Simulation summary

We ran transition-state theory on r²SCAN+rVV10 on the reaction P-O + HBr → P-Br + H-O of one molecule with one P-O bond in borophosphosilicate glass (BPSG) with 3 B and 2 P atoms per 14 Si atoms (Si28B6P4O75 cell) (scissile P–O bond of 1.58 Å, picked for low TS and product energy, attacked P bound to 4 O, leaving O bound to 1 P and 1 Si at an angle of 137° to the bond) (remark: not checked against measurements; the glass is a bond-switching model; other bonds change too; the highest of 2 saddles; a higher saddle may lie on the way; no tunnelling or back reaction) and found that its log₁₀ A (pre-exponential factor A in s⁻¹, with zero-point correction, 25 °C) is 11.3, its log₁₀ A (pre-exponential factor A in s⁻¹, with zero-point correction, 400 °C) is 11.8 and its log₁₀ A (pre-exponential factor A in s⁻¹, with zero-point correction, 900 °C) is 12.0.
We ran ωB97M-V//ωB97X-D3(BJ) on the homogeneous gas reaction InCl3 + GeH3 → InCl2 + GeH3Cl (abstraction route) and found that its Eckart tunneling correction factor for the highest transition state at 100 °C is 1, its Eckart tunneling correction factor for the highest transition state at 200 °C is 1, its Eckart tunneling correction factor for the highest transition state at 300 °C is 1 and its Eckart tunneling correction factor for the highest transition state at 400 °C is 1.
We ran transition-state theory on r²SCAN+rVV10 on the reaction SiH3* → SiH2* + H* (decomposition of an adsorbed fragment; the group's H moves to a surface Si atom that is three or more bonds from its site, and its Si atom bonds to a surface Si atom that is two bonds from its site) at the two atoms of one dimer (Si-SiH3 and Si-H) on clean Si(001)-(2×1) apart from the reaction site (2.36 nm² surface cell) (remark: this method missed its lab check on barriers; a bare dimer is flat rather than buckled in some state; a spin crossing wasn't calculated) and found that its log10 of k in 1/s for the activated step at a temperature of 400 °C is 6.7, its log10 of k in 1/s for the activated step at a temperature of 600 °C is 8.0, its log10 of k in 1/s for the activated step at a temperature of 800 °C is 8.9 and its log10 of k in 1/s for the activated step at a temperature of 1000 °C is 9.5.
We ran r²SCAN+rVV10 on the reaction GaCl(g) + H* → GaHCl* (insertion in a surface bond) at a surface N atom on H-covered AlN(000-1) (H on three top atoms in four, 1.00 nm² cell) (remark: not checked against measurements) and found that its forward barrier from the adsorbed state is 1.72 eV, its E_TS relative to the separated reactants is 0.23 eV and its activation barrier for the reverse reaction is 1.22 eV.
We ran DFT (r2SCAN) on a Zn atom (bonded to 4 O; 3.99 Å from the defect) at interstitial H (charge -1; as H on metal; nearest metals Ga at 1.5 Å, Zn at 2.8 Å, Zn at 2.9 Å, Ga at 3.1 Å and Ga at 3.2 Å) in a-GaZnO (Ga:Zn = 1:1) (remark: not checked against measurements; a learned potential made the glass; usually not the lowest form at this charge; without the cell's charged background, about 0.2 eV higher per unit of positive charge; with the core hole its sign may differ) and found that its initial-state Zn 1s core-level shift (CLS) from the mean Zn binding energy in the defect-free film is -0.01 eV and its defect-induced initial-state shift in the Zn 1s binding energy of the same atom is -0.08 eV.
We ran DFT-PBEsol on a (110)-oriented SrZrO3/BaZrO3 perovskite superlattice (cation planes per layer: 1 and 1 alternating, stress: 0, space group: P42/nmc, axes: pseudocubic, a ≤ b) (remark: not checked against measurements; functionals disagree on whether it's polar; its symmetry isn't settled) and found that its formal-charge ionic polarization is 0.0 μC/cm².
We ran LAK on r²SCAN geometries on an O atom (bonded to 2 In and 1 Ga at 1.83 to 2.20 Å) in a-InGaO (In:Ga = 1:2) (no defects, quench #7) (remark: such values missed their lab check; a learned potential made the glass; the sign means little, as η is near 1) and found that its C_Q (e²qQ/h) of ¹⁷O is 3.40 MHz.
We ran r²SCAN-D4//ωB97X-D3(BJ) on gaseous CoCp(CO)(SMe2) (name: carbonyl(cyclopentadienyl)(dimethyl sulfide)cobalt) (remark: not checked against measurements) and found that its E(neutral) − E(anion) at the optimised anion geometry (weakly bound fragments) is 1.70 eV.
We ran HSE06-D3(BJ)//r²SCAN+rVV10 on the etch step HCl(g) → Cl (on 1 In) + H (on 1 As) (HCl splitting its H-Cl bond, starting over In and As) on pristine InAs(110) (1.57 nm² surface cell) (remark: its k-points omit Γ, so the gap may be too wide) and found that its calculated pre-reaction bandgap of the thin slab with surface states is 1.99 eV, its slab valence band maximum (VBM) including surface states, relative to vacuum, before reaction is -5.54 eV, its pre-reaction lowest unoccupied energy level of the slab with respect to vacuum is -3.55 eV, its calculated gap between the highest occupied and lowest unoccupied levels of the thin slab at the TS, including surface states is 2.01 eV and its calculated thin-slab energy gap with the products still on the surface, taking surface states into account is 1.99 eV.
When a vanadium-for-Mg substitution in Al2MgO4 spinel in Fd-3m is calculated with hybrid DFT (HSE06) (remark: this method missed its lab check), the most positive thermodynamically stable charge state is 3 e.
We ran harmonic transition-state theory on optB88-vdW//rev-vdW-DF2 on the step in which adsorbed TiCl4 and adsorbed SiCl3 react to give adsorbed TiCl3 and adsorbed SiCl4 on Si/Ti-terminated Ti5Si3(0001) (remark: the same calculation in rev-vdW-DF2 missed its lab check on barriers; the program warned about an electronic state; a much lower path may exist; only an estimate, as no saddle converged; further bonds break past the saddle) and found that its log10 of the site-normalized forward rate constant in s⁻¹ at unit coverages, 200 °C is -5.0, its log10 of the site-normalized forward rate constant in s⁻¹ at unit coverages, 300 °C is -1.8, its log10 of the site-normalized forward rate constant in s⁻¹ at unit coverages, 400 °C is 0.5 and its log10(k_rev/s⁻¹) at 300 °C, per site at unit coverages is -0.6.
We ran G₀W₀@r²SCAN + r²SCAN+rVV10 relaxation energies on an As-for-Mg substitution in ordered Mg0.5Zn0.5Se in P-4m2 (alloy with an ordered atomic arrangement) (remark: the host's gap may be too narrow; not converged with the cell's size; not checked against measurements) and found that its double donor level (2+/1+) above E_v is 0.68 eV, its donor level (1+/0) above E_v is 2.34 eV and its acceptor level (0/1−) above E_v is 2.85 eV.
We ran DFT (r2SCAN) on interstitial O in amorphous In-Ga-Zn oxide (In:Ga:Zn = 2:3:1) (at a site where it rests at charge 0 as a peroxide ion, with O bonded to Ga at 1.97 Å, In at 2.33 Å, In at 2.57 Å, and O bonded to In at 2.28 Å, In at 2.43 Å) (remark: a learned potential made the glass; not checked against measurements, and a related check on crystals missed; the RPA puts such levels lower in energy; one site in one model) and found that its transition level (0/2−) below E_c is 1.01 eV.
We ran rev-vdW-DF2 on the band of the O-H stretch of hydrogen-bonded OH bonded to two Hf (the higher in wavenumber of 2 such; one mode per cell) at the reacting site after the step O-H* + O-HfCl3* → (O)2HfCl2* + HCl (earlier: HfCl4 binds at O-H and loses Cl as HCl; one surface proton had also moved) on hydroxylated monoclinic HfO2(001) slab carrying 7.6 bridging OH groups per square nanometer (cell area 1.1 nm²) (remark: the product may have lower forms) and found that its average length of the stretching bonds is 0.999 Å.
When Zn on Ga's site next to a vacancy of O in InGaZnO4 in P2/m (Ga and Zn ordered in rows, charge 0, spin 1/2, on the O site with 2 Ga and 2 Zn at a mean 1.99 Å, about Cs symmetry, nucleus: Zn with 4 O at 1.97 to 2.21 Å, with the most spin, mean of 2 alike) is calculated with PBEsol on HSE06 geometries (remark: this charge is never the stable one), the zinc-67 nuclear quadrupole coupling constant (NQCC) is 30.0 MHz and the atomic spin population (Voronoi partitioning) is 0.164 electrons.
We ran r²SCAN ΔSCF on an O atom (neighbours Zn at 2.01 Å (which has 4 O), Zn at 2.03 Å (4 O), In at 2.04 Å (5 O), In at 2.18 Å (6 O)) in non-crystalline In–Ga–Zn oxide with [In]:[Ga]:[Zn] = 5:1:6 (no defects, quench #7) (remark: not checked against measurements; a learned potential made the glass) and found that its ΔBE(O 1s) relative to the O mean in the defect-free film is 0.15 eV.